DFT results

When Pd3In(0001) [P63/mmc, No. 194] (20.4 Å slab) is calculated with MS-PBEl, the calculated band gap is 0.00 eV. When TbPo [Fm-3m, No. 225] is calculated with HSE, the calculated band gap is 0.00 eV. When SnReS4 [Cm, No. 8] is calculated with optB88-vdW (remark: doubtful: the cells may differ in a second way, such as a distortion that only some of them made, so their differences needn't come from the stated change), the calculated band gap is 0.00 eV. When In2Te [Cmcm, No. 63] is calculated with SCAN+rVV10, the calculated band gap is 0.00 eV. We ran HISS on Ra2ZrO4 [I4/mmm, No. 139] and found that its calculated band gap is 5.33 eV. We ran HISS on Hf3Zr2CN4(1 1 0) [I4mm, No. 107] (9.1 Å slab) and found that its calculated band gap is 0.00 eV. When Ba2PtGa(11-20) [R3m, No. 160] (9.0 Å slab) is calculated with HSE, the calculated band gap is 0.00 eV. We ran r²SCAN0 on Zr3Ni4BiAsSb2 [I222, No. 23] and found that its calculated band gap is 1.34 eV. We ran r²SCAN+SOC on AuAgSn2(0 0 1) [P21/m, No. 11] (21.1 Å slab) and found that its calculated band gap is 0.00 eV. We ran HSE on a (100) surface slab of CoPt2Ni4 (approximately 8 Å thick, indexed in the unit cell of the ordered structure) and found that its calculated band gap is 0.00 eV. We ran GGA-PBEsol on a (111) film of Cu2P (about 12 Å thick) and found that its calculated band gap is 0.00 eV. We ran DFT-LDA on a (001) film of CaPd2Sn (about 11 Å thick (on the ordered crystal's own axes), with Mg for the outermost Ca) and found that its calculated band gap is 0.00 eV. When ordered Si2Se0.25S0.75 [Cm, No. 8] is calculated with HSE, the calculated band gap is 0.67 eV. When BaAuZnGa2(1 0 0) [I-4m2, No. 119] (9.2 Å slab) is calculated with PBEsol+D3(BJ), the calculated band gap is 0.00 eV. We ran vdW-DF-cx on the (001) surface of Ru4Ni [Immm] (19.6 Å film) and found that its calculated band gap is 0.00 eV. We ran r²SCAN on MgPt5Ag2(1 0 0) [I4/mmm, No. 139] (7.9 Å slab) and found that its calculated band gap is 0.00 eV. We ran HSE on Cs2SrMgBi2 [P-4m2, No. 115] and found that its calculated band gap is 1.07 eV. We ran HISS on the (001) surface of LaNi4In6 [I-42m] (4.7 Å film) and found that its calculated band gap is 0.00 eV. When ordered Ga0.6Al0.4Sb(1 0 0) [C2, No. 5] (14.5 Å slab) is calculated with HISS, the calculated band gap is 0.96 eV. Measurements on Ga0.6Al0.4Sb (alloy, F-43m) find a band gap of 1.16 eV (300 K, cast ingot, p-type 8.6e17 to 2.8e18 cm-3, optical). When a (001) surface slab of VSiO3 (about 10 Å thick, orientation given in the ordered crystal's axes, with sulfur in place of the outermost oxygen) is calculated with HSE, the calculated band gap is 1.44 eV. We ran HSE on Au4AgIn [P2/m] and found that its calculated band gap is 0.00 eV. When Au5Cu2 [C2/c] is calculated with HSE03, the calculated band gap is 0.00 eV. We ran MGGAC on CsGaBiH [P3m1] and found that its calculated band gap is 0.73 eV. When Ta5W4Al(1 1 0) [P4/mmm, No. 123] (4.6 Å slab) is calculated with HSE, the calculated band gap is 0.00 eV.